First-principles data

LAK run on Ag2InGaGeO6 (space group C2, monoclinic) finished: median ħω of optical transitions = 8.167 eV
r2SCAN+D3(BJ) run on C12H16CdN2Te8 (space group C2/m, monoclinic) finished: V/N = 16.5 Å^3/atom
DFT (r2SCAN) run on Ca2ZrPdO6 (space group Fm-3m) finished: V/N = 12.6 Å^3/atom
PET-OMat-S (machine-learned potential) run on RhIn2 (space group Fm-3m, cubic) finished: V/N = 21.8 Å^3/atom